When the reaction O-AlMe2* + AcOH → O-AlMe(OAc)* + CH4 (co-reactant's ligand exchange; following O-H* + AlMe3 → O-AlMe2* + CH4; the grafted Al is bonded to one O and one OH of the surface) on α-cristobalite SiO2(101) with 4.9 single silanols per nm² (1.63 nm² cell) is calculated with RPBE//r2SCAN+rVV10 (remark: r2SCAN+rVV10 missed its lab check on barriers), the activation energy from the adsorbed state is 0.38 eV, the TS energy relative to isolated reactants is -0.03 eV and the E$_a$,rev (from adsorbed products) is 1.54 eV. We ran rev-vdW-DF2//r2SCAN+rVV10 on the reaction SbH2* → SbH* + H* (decomposition of an adsorbed fragment; the group's H moves to a surface Ge atom that is bonded to its site, and its Sb atom bonds to a surface Ge atom that is bonded to its site) at neighbouring atoms of two dimers in one row (Ge-SbH2 and Ge-H) on otherwise unpassivated Ge(001)-(2×1) (2.56 nm² supercell) (remark: r2SCAN+rVV10 missed its lab check on barriers; a state with two lone dangling bonds may have a lower, spin-polarized form) and found that its activation barrier, largest rise from a minimum to a saddle is 0.15 eV and its back-reaction barrier (largest minimum-to-saddle climb) is 0.43 eV. When the ligand transfer F* + TaCl5 → Cl* + TaFCl4, which hands Cl to a top Zn atom (originally bonded to 4 F and 1 O) on surface-fluorinated wurtzite ZnO(10$\bar{1}$0), θ(F) = 11.9 nm⁻² (1.34 nm² supercell) is calculated with HSE06-D3(BJ)//r2SCAN+rVV10 (remark: r2SCAN+rVV10 missed its lab check on barriers; a higher saddle may lie on the way; a lower path may exist; the surface is metastable, as it has a lower form), the activation energy from the adsorbed state is 0.23 eV, the transition state energy with respect to the separated reactants is -1.52 eV and the E$_a$,rev (from the adsorbed products) is 0.49 eV. When the reaction O-H* + InMe3 → O-InMe2* + CH4 (first ligand exchange) on GaAs(110), with one OH on each top Ga and one H on each top As (1.35 nm² cell) is calculated with HSE06-D3(BJ)//r2SCAN+rVV10 (remark: r2SCAN+rVV10 missed its lab check on barriers), the activation energy from the adsorbed state is 0.80 eV, the E$_{TS}$ relative to separated reactants is -0.33 eV and the activation energy of the reverse reaction starting from the adsorbed products is 1.55 eV.